Compound  Space group  System  Theory  Remark  Result
tetragonal LiSn<sub>2</sub>SbBr<sub>8</sub>  No. 99  -  DFT (LDA)  -  computed E<sub>gap</sub> 0.00 eV
trigonal NiCuMg  No. 156  -  DFT-PBEsol  -  E<sub>f</sub> 0.13 eV per atom
trigonal YSc<sub>2</sub>Ga<sub>3</sub>N<sub>6</sub>  No. 156  P = 9 GPa  SevenNet-0 (machine-learned potential)  -  mean atomic volume 10.7 Å3/atom
tetragonal Ba<sub>2</sub>ZrNbO<sub>6</sub>  No. 123  -  MACE-MPA-0 (machine-learned potential)  -  K<sub>0</sub> 151 GPa
trigonal Se  No. 152  P = 1 GPa  PET-OMAD-S (machine-learned potential)  doubtful: it includes the strain energy of another functional's geometry  H − H(P3221) 0.250 meV per atom
CrZn2Te3  Imm2  at 6 GPa  DFT-PBE  -  maximum first-shell Te–neighbour separation r<sub>max</sub> 2.621 angstrom; volume strain ε<sub>V</sub> -10.49 %
AsI<sub>3</sub>  -  2D form, biaxial strain ε<sub>∥</sub> = +0.5%  PBE+D3(BJ)  -  ionization potential 6.22 eV
K2CoNiO3  C2/c  -  PBE+U  -  E<sub>f</sub> -1.29 eV per atom